Calculated properties

crystal  symmetry  method  volume per atom [Å³ per atom]
Cu2Ti3V(PO4)6  #1  r²SCAN+U  12